Calculated properties

## O vacancy with 2 added F atoms near the amorphous SiO<sub>2</sub>/amorphous InGaZnO<sub>4</sub> interface, 6.4 Å from interface 1 on the amorphous InGaZnO<sub>4</sub> side
HISS results
remark: one site in one model; not checked against measurements
E<sub>B</sub> (positive = exothermic binding) from 2 atomic F, same charge 0 on both sides of the reaction: 9.82 eV
binding energy against dissociation into 2 free F atoms (positive = bound), at E<sub>F</sub> = E<sub>C</sub> of amorphous InGaZnO<sub>4</sub>: 9.82 eV